SrCaTi2O6 (Fm-3m)
functional: HSE06 hybrid DFT
remark: doubtful: it includes the strain energy of another functional's geometry
ΔH_mix relative to SrTiO3 (Pm-3m) and CaTiO3 (Pm-3m): 2.622 meV atom⁻¹